Calculated properties

face-centered cubic Ni, (110)-plane biaxial strain: +1.5%, cell clamped out of plane by LDA (VWN) → DOS near E$_F$ (about ±0.2 eV) 1.773 states/eV per atom, Fermi-surface average of v$_F$ 2.703 10⁵ m/s, spin polarization near the Fermi level -79.95 %, largest single-site spin moment (m$_{max}$) 0.623 μ_B; vs lab value: unstrained Ni (fcc, Fm-3m): ordered moment 0.6 μB (for Ni, 0 K, neutron diffraction)
trigonal ordered Sr$_{0.5}$Ca$_{0.5}$O (space group #164), 25% unlike-species pairs, P$\bar{3}$m1 ordering by HSE06 → a-axis lattice constant 3.427 Å, length of lattice vector c 12.03 Å, mass density 4.335 g/cc, mean distance to the closest neighbouring atom 2.476 Å
tetragonal Ag$_5$Cu$_2$ (space group #139) by LDA (remark: doubtful: it includes the strain energy of another functional's geometry) → formation energy from the elements 0.06 eV/atom
InGa7Te3Se5 (space group P3m1), +3% biaxial strain in the (0001) plane by HSE06+D3 → theoretical E$_g$ 0.64 eV
Fe2PdPtTe8 (space group C2/m), +2% biaxial strain in the (001) plane, other dimensions held by PBEsol → DOS near E$_F$ (about ±0.4 eV) 0.748 states/eV per atom, spin polarization near the Fermi level -42.00 %, largest single-site spin moment (m$_{max}$) 1.113 μ_B, E$_{strained}$ − E$_{unstrained}$ 6.603 meV atom⁻¹, mean in-plane stress σ$_∥$ (positive = tensile) 2.223 GPa
Ba2Pt (space group R-3m) by PBEsol+SOC → DOS near E$_F$ (about ±0.2 eV) 0.502 states/eV per atom, Fermi-surface average of v$_F$ 3.999 10⁵ m/s
ZnCl2, sheet, -0.75% biaxial strain in its plane by PBEsol (remark: without LO-TO splitting) → highest Γ-point phonon frequency 284 1/cm
Be4HgTe5 (space group I-4m2) by r2SCAN → E$_{onset}$ (α = 10 μm⁻¹) 2.291 eV, optical reflectivity at a wavelength of 589 nm 29.87 %, RI at 589 nm 3.404, Im(ñ) at 589 nm 0.144, RI at 193 nm 1.740, Im(ñ) at 193 nm 2.860
Ge2ZrF8 (space group C2/m), +0.5% uniaxial strain along [010] by HSE06 → theoretical smallest valence-to-conduction band gap at the same k-point 5.695 eV
orthorhombic CeNi (space group #63) by PBEsol → DOS near E$_F$ (about ±0.2 eV) 2.187 states/eV per atom, Fermi-surface average of v$_F$ 1.632 10⁵ m/s, isotropic shear modulus μ (Hill approximation) 9.23 GPa, E$_{VRH}$ 26.46 GPa, ν$_H$ 0.433, longitudinal sound speed in the polycrystalline material 3.017 km s⁻¹
monoclinic ordered Sn$_{0.5}$Ge$_{0.5}$Se$_{0.25}$Te$_{0.75}$ (space group #8), [010], [001] shear strain component = +3% by r2SCAN → theoretical smallest valence-to-conduction band gap at the same k-point 0.611 eV
D019 Fe$_3$Ga (space group #194), (0001)-plane biaxial strain: -3%, cell clamped out of plane by PBEsol → mean distance to the closest neighbouring atom 2.413 Å, shortest Ga–X distance (X in the first shell) 2.471 Å, maximum first-shell bond length around gallium 2.528 Å
orthorhombic Zr$_5$Tl (space group #65), (010) plane strained biaxially by +2.4% by OFR2 → DOS near E$_F$ (about ±0.2 eV) 1.215 states/eV per atom
rhombohedral ordered Ga$_{0.375}$Al$_{0.625}$P$_{0.875}$As$_{0.125}$ (space group #160), (0001) plane strained biaxially by +0.75% by r2SCAN → volume 20.9 Å3/atom
trigonal ordered GaTe$_{0.5}$S$_{0.5}$ (space group #164) by HSE06+D3 → volume 26.3 Å3/atom
cubic SrCaFePbO$_6$ (space group #216) by r2SCAN → mass density 6.272 g/cc, mean distance to the closest neighbouring atom 2.107 Å, a-axis lattice constant 8.018 Å, mean bond length between the Pb site and its 6 nearest neighbours 2.111 Å
orthorhombic Ti$_3$MoAl$_2$ (space group #65), with the lattice vectors of Ti$_3$MoGa$_2$ by SevenNet-l3i5 (machine-learned potential) → compression modulus 125 GPa
rhombohedral NaCl (space group #160), (11$\bar{2}$0) plane strained biaxially by -3% by HSE06 → theoretical E$_g$ 6.17 eV; vs lab value: unstrained NaCl (Fm-3m): band gap 8.97 eV
tetragonal HfSi$_5$N$_8$ (space group #82) by HSE06 → volume 10.4 Å3/atom
monoclinic Cu$_2$CdSnSe$_3$Te (space group #8) by PET-OMAD-S (machine-learned potential) → volume 25.3 Å3/atom
orthorhombic Ga$_4$BPAs$_4$ (space group #44), (100) plane strained biaxially by +2% by HSE06 → theoretical smallest valence-to-conduction band gap at the same k-point 1.025 eV, E$_{strained}$ − E$_{unstrained}$ 9.560 meV atom⁻¹, mean in-plane stress σ$_∥$ (positive = tensile) 3.688 GPa
trigonal Ta$_2$MoRu$_8$Ni (space group #156) by r2SCAN → mass density 12.57 g/cc, mean distance to the closest neighbouring atom 2.591 Å, a-axis lattice constant 5.015 Å, length of lattice vector c 8.038 Å, mean radius of the first coordination shell around the ruthenium site 2.736 Å
Au5Ni4 (space group C2/m), on the lattice of Pt5Ni4 by PBEsol (remark: doubtful) → magnetization M 0.08 μ_B/atom
trigonal MgSb$_4$Te$_7$ (space group #164) by r²SCAN+rVV10 → m$_e$* 0.16 m0
B2 W$_{0.5}$Mo$_{0.5}$ (space group #221) by EAM (force field) → volume 15.9 Å3/atom
hexagonal TaNiGa (space group #189) by vdW-DF3-opt1 → volume 13.9 Å3/atom
rhombohedral PtRu (space group #166) by HSE06 → DOS near E$_F$ (about ±0.2 eV) 0.908 states/eV per atom, Fermi-surface average of v$_F$ 6.395 10⁵ m/s
trigonal BaSr$_2$Ti$_3$O$_9$ (space group #164), uniaxial [11$\bar{2}$0] strain of +0.8% by PBEsol → volume 12.1 Å3/atom
monoclinic C$_6$H$_8$Cl$_2$N$_2$Pd (space group #13), (010) plane strained biaxially by +1% by r²SCAN+rVV10 → m$_e$* 1.71 m0
tetragonal TiMnPtZn (space group #119) by LDA → magnetization M 0.00 μ_B/atom
AlB2N3 (space group P63/m) by r²SCAN+rVV10 → m$_e$* 0.42 m0
trigonal ordered LiTaSe$_{0.5}$Te$_{1.5}$ (space group #156) by WC → m$_e$* 0.42 m0